Simulation summary

Within binary-encounter-Bethe (BEB) theory on G0W0 levels//ωB97X-D3(BJ), gaseous IrCp(C2Me2)(CO) (name: (2-butyne)(carbonyl)(cyclopentadienyl)iridium) (remark: not checked against measurements) is found to have a 8 eV total electron ionisation (EI) cross-section of 0.233 Å², a 10 eV total electron ionisation (EI) cross-section of 1.62 Å², a 12 eV total electron ionisation (EI) cross-section of 3.61 Å², a 15 eV total electron ionisation (EI) cross-section of 7.04 Å², a 20 eV total electron ionisation (EI) cross-section of 14.2 Å² and a 30 eV total electron ionisation (EI) cross-section of 24.3 Å². The recoil ejection of O from the surface of initially bare cubic TaN(100), then modified (N replaced by O: 1.3 per nm²) (individual trajectory of oxygen recoiling perpendicularly outward from the very top of the slab, initial kinetic energy 9.049 eV, 1 O–Ta bond to the surface, 0 K, 0.77 nm² cell) was studied in r2SCAN molecular dynamics, where its O height change z(5.51 fs) − z(0) equals 0.53 Å, its O height change z(12.94 fs) − z(0) equals 1.05 Å, its O height change z(23.48 fs) − z(0) equals 1.58 Å, its O height change z(35.14 fs) − z(0) equals 2.02 Å and its O height change z(51.83 fs) − z(0) equals 2.52 Å. An O atom (bonded to 2 In and 2 Zn; 4.00 Å from the defect) at interstitial H (charge -1; as a hydroxyl; nearest metals In at 2.6 Å, In at 2.8 Å, In at 2.8 Å, In at 2.8 Å and In at 3.2 Å) in indium zinc oxide (amorphous, 2 In per 1 Zn) was studied in LAK on r2SCAN geometries (remark: such values missed their lab check; a learned potential made the glass; it may ionize in a larger cell; metals trap two of the electrons, and in HSE06 such forms are almost never as stable as charge +1; includes a lasting rearrangement of the glass), where its ¹⁷O C_Q equals 4.69 MHz. Within DFT (LDA), wz-GaN:Li,Si with 12.5% Li and 25% Si as percentages of all cation sites (fully relaxed, one Ga30Si12Li6N48 SQS, uniform switching through the layered hexagonal (P6_3/mmc) structure) (remark: not checked against measurements) is found to have a polarization switching barrier of 390.2 meV per formula unit, a total energy change on polarization reversal with the dopant configuration frozen of 0.0 meV per formula unit and a spontaneous polarisation along c, taken as half the switched charge of 142.2 μC/cm². Within transition-state theory on PBEsol with r2SCAN+rVV10's prefactor, an isolated Mg atom adsorbed at the B-type ledge of Cu(111) (triangular microfacet geometry) (remark: the same calculation in r2SCAN+rVV10 missed its lab check on barriers) is found to have a hopping rate per path along the step edge, at its foot, at 25 °C of 2.8e+09 s⁻¹, a hopping rate per path along the step edge, at its foot, at 100 °C of 1.1e+10 s⁻¹, a hopping rate per path along the step edge, at its foot, at 250 °C of 5.4e+10 s⁻¹ and a hopping rate per path along the step edge, at its foot, at 400 °C of 1.3e+11 s⁻¹. Scandium incorporated on the hafnium sublattice in ordered Hf0.5Zr0.5O2 (space group Pc) (polar orthorhombic phase, Hf and Zr in alternate (001) planes, charge +1, spin 1, about C1 symmetry, nucleus: Zr with 7 O at 2.10 to 2.24 Å, 2.16 Å from the atom with the most spin) was studied in r2SCAN on HSE06 geometries (remark: a lower, rearranged state exists; the isotropic part is numerically unsure by about 3 MHz; the isotropic part lacks core polarization; in a test radical the isotropic part was over 25% off the all-electron value), where its ⁹¹Zr isotropic hyperfine coupling constant equals 5.69 MHz. Within r2SCAN molecular dynamics, one impact of a neutral 25 eV Ar atom on (0001) surface of β-Si3N4 bearing 6.0 F and 6.0 NH per nm² (normal incidence, aimed 0.1 Å from the highest Si atom, on a line passing 0.93 Å from an F 1.1 Å above the top and 0.10 Å from an Si 0.1 Å below the top, slab at 0 K, depths below the host's highest atom, negative above it) (remark: one trajectory, not a mean) is found to have a ΔE_pot at 42.8 fs of 15.46 eV, a ΔE_pot at 66.8 fs of 15.59 eV, a ΔE_pot at 84.8 fs of 13.77 eV, a ΔE_pot at 101.3 fs of 12.01 eV, a ΔE_pot at 117.8 fs of 10.26 eV and a ΔE_pot at 134.3 fs of 8.25 eV. a Ge dangling bond (backed by three Ge) with added F near the interface of nitrided GeO2 on Ge(001) (0.9 Å into the Ge from interface 2) was studied in DFT (r2SCAN) (remark: one site in one model; one charge is only metastable; a lower structure may be missing; the same calculation in HSE06 missed its lab check), where its ε(0/-2) − E_VBM, Ge equals 1.30 eV.